First-principles data

DD-RSH-CAM run on 4H-SiC, point defect Sb_Si, substitutional site 2b, coordination number 4 with C ligands, mean bond length at the site 1.89 Å finished: nearest-neighbour Sb–C distance, charge state +1 = 2.05 Å, off-center distance of the Sb dopant, charge state +1 = 0.00 Å
HISS run on O interstitial defect in amorphous InGaZnO4, at a site where it rests at charge 0 as a peroxide ion, with O bonded to Ga at 1.86 Å, Ga at 2.25 Å, and O bonded to Zn at 1.92 Å (remark: a learned potential made the glass; not checked against measurements, and a related check on crystals missed; a single hole may be bound too weakly; one site in one model; includes a lasting rearrangement of the glass) finished: effective Hubbard correlation energy U of the defect = -0.20 eV
HSE06 ΔSCF run on HfO2/SiO2 on a (001)-oriented silicon substrate, O atom (bonded to 2 Si at 1.62 Å with an angle of 147°; 3.4 Å from the defect's centre; 2.5 Å into the amorphous SiO2 from the Si/SiO2 interface at the channel's upper face) at a Si dangling bond (backed by two Si and one O) with added CH3 (charge 0; 0.2 Å into the amorphous SiO2 from the Si/SiO2 interface at the channel's upper face) in a stack (remark: atoms' shifts narrowly missed their lab check; one small model of the interface) finished: O 1s BE shift vs. the mean BE inside defect-free a-SiO2 on the channel's top surface = 0.00 eV
hybrid DFT (HSE06) run on α-Al2O3 in R-3c, vacancy of O next to interstitial H, charge 0, spin 1/2, about C1 symmetry, nucleus: O with 4 Al at 1.82 to 2.00 Å, 4.52 Å from the atom with the most spin (remark: this charge is never the stable one) finished: isotropic ¹⁷O hyperfine constant A_iso = -43.2 MHz, uniaxial hyperfine constant b of the oxygen-17 nucleus (A∥ = a + 2b) = -4.17 MHz, nuclear quadrupole coupling constant of ¹⁷O = 2.10 MHz, η_EFG = 0.29, Voronoi atomic spin population ρ = 0.029 electrons, s contribution to the site's PAW-sphere spin magnetisation = 0.005 electrons
ωB97X-D3(BJ) run on gas-phase reaction Ru(C2H5)Cp(CO)2 + SiH(NH2)3 → RuH(C2H5)(CO)2 + Si(NH2)3(cyclo[CHCHCHCHCH]), second reactant: a molecular model of a hydride on nitride; surface modeled: silicon nitride (remark: another of the model's groups binds in the highest saddle, which may lie too low) finished: entropy of activation at 298 K with respect to the free reactants (singlet channel, 1 bar standard state) = -208.2 J/(mol K), ΔZPVE from the separated reactants to the singlet TS = 5.3 kJ/mol
DFT (r2SCAN) run on alpha-quartz SiO2, point defect F_O, charge state +1, C1 symmetry finished: interatomic distance d_F–Si from the defect F, averaged over 2 adjacent Si atoms = 1.754 Å, net integrated spin magnetization = 0 μ_B
r²SCAN+rVV10 with PBEsol's Born charges and ε∞ run on perovskite SrTiO3 with 1 Ti for Sr and 1 Sr vacancy in 4 formula units, lowest arrangement found, stress-free, space group P1, pseudocubic axes a ≤ b ≤ c, single domain at 0 K and fixed strain (remark: this method missed its lab check; omits the quantum motion that keeps real SrTiO3 non-polar) finished: average static dielectric constant = 24.4, static κ along the a axis = 26.0, static εr along b = 31.3, εc(0) = 15.8
rev-vdW-DF2//r²SCAN+rVV10 run on Ru (0001), bare, reaction HfCl4 → HfCl3* + Cl* at a full inhibitor layer of trichloro(propyl)silane (bound by Si(nPr)Cl3 → SiC3H7Cl* + 2 Cl*; 1.3 per nm²), less one molecule per cell,, A = 1.57 nm² per cell (remark: not checked against measurements; an unconfirmed saddle; the inhibitors move aside, over an unknown barrier) finished: ΔE‡ relative to the separated reactants = -2.36 eV, ETS − EIS, with the adsorbed state as initial state (IS) = 0.15 eV, transition-state energy difference between the inhibited and uninhibited surfaces (inhibited − uninhibited, each at its best site) = -0.03 eV
ωB97M-V/C-PCM//B3LYP-D4 run on aqueous-phase scission of the silicon–nitrogen bond in Si(OH)3-NHCH3 (a molecular model for SiCN) by HF, associative attack at 1 molar etchant, with 3 more water molecules included explicitly (remark: this method missed its lab check) finished: reactant-complex free energy at 25 °C, referenced to the free reactants = -6.6 kJ/mol, first transition-state free energy referenced to the reactants at infinite separation (silicon–fluorine bond formation, 25 °C) = 1.6 kJ/mol, ΔG(INT) vs. separated reactants (adduct, 25 °C) = -50.5 kJ/mol, ΔG‡(TS2) with respect to the separated reactants for Si–N bond scission at 25 °C = -30.3 kJ/mol, Gibbs free energy of the product complex relative to the separated reactants at 25 °C = -61.1 kJ/mol
r²SCAN+rVV10//rev-vdW-DF2 run on reaction Si(CH3)3(N(C(CH3)(NCH(CH3)2))(CH(CH3)2))* → iPr-amd* + Si(CH3)3* on Cu(111), iPr-amd: N,N'-diisopropylacetamidinate (remark: the same calculation in rev-vdW-DF2 missed its lab check; the surface itself rearranges) finished: barrier height from the adsorbed reactant to the transition state = 1.52 eV, ETS relative to the gas-phase reactant = 0.43 eV
harmonic transition-state theory on r²SCAN+rVV10//rev-vdW-DF2 run on SiI2CH3* → CH3* + SiI2* on TiSi2(021) (C49, Si-term., a < c < b) (remark: the same calculation in rev-vdW-DF2 missed its lab check on barriers; further bonds break past the saddle) finished: log10 k_fwd (s⁻¹) at 200 °C = -3.6, log10 k_fwd (s⁻¹) at 300 °C = -0.7, log10 k_fwd (s⁻¹) at 400 °C = 1.3
hybrid DFT (HSE06) run on hexagonal La2O3 in P-3m1, C on La's site, in its lowest form at each charge (remark: not checked against measurements) finished: charge-state +1 relaxation volume, Fermi level pinned to the valence band edge = 5.1 Å³, ΔV_rel (q = +1, EF = EC) = 5.9 Å³, strain derivative of the defect formation energy, dE_f/dε, for biaxial tension in the (001) plane, q = +1, EF at the VBM = 151 meV/%, minimum ∂E_form/∂ε over orientations, uniaxial tension along [100] with lateral relaxation, charge state +1, Fermi level at Ev = 19 meV/%, strain coefficient of the formation energy (tension positive) for uniaxial loading along [100] with free lateral relaxation, most positive over orientations, charge +1, Fermi level at EV = 29 meV/%
r²SCAN + T-matrix and Boltzmann transport run on alpha-Ga2O3 in R-3c, C on Ga's site, charge +1, C relaxed off the site, no free-carrier scattering, 1e20 defects/cm³ (remark: this method missed its lab check on dopants that give free carriers; the defect's scattering is probably a little low) finished: 300 K lattice thermal conductivity k⊥c = 12.9 W/m-K, phonon thermal conductivity parallel to the c-axis at T = 300 K = 13.7 W/m-K
rev-vdW-DF2//r²SCAN+rVV10 run on amorphous Si3N4 with 4.3 NH2 and 4.3 NH per nm², reaction N-H* + ZrCp(NMe2)3 → N-Zr(NMe2)3* + CpH (ZrCp(NMe2)3 = (cyclopentadienyl)tris(dimethylamido)zirconium), 1.16 nm² cell (remark: not checked against measurements; includes a surface proton's move; its edge-sharing tetrahedra may be unusually reactive; one patch of a glass that a learned potential made; the slab has a lower form) finished: E(adsorbed products) − E(separated reactants) = -0.54 eV, reaction energy including product desorption, relative to the separated reactants = -0.08 eV, by-product desorption energy = 0.46 eV
r²SCAN+rVV10 run on PH3 adsorbed on Si0.5Ge0.5(100), with OH on each dimer's Si and H on its Ge, on alternate sides of the row, coverage 0.82 per nm², intact (remark: one random arrangement of the alloy) finished: shortest nonbonded P···H distance between adsorbate P and surface H = 2.39 Å, largest Δd(P-H) on adsorption = -0.005 Å
rev-vdW-DF2 run on Zr2P in Cmmm finished: mean atomic volume = 19 Å^3/atom